Simulation summary

CH3C(C)CH* dissociation into CH3CC* and CH* on Mo(110) was studied in rev-vdW-DF2 (remark: this method missed its lab check), where its energy barrier for the surface reaction from the adsorbed initial state equals 0.49 eV.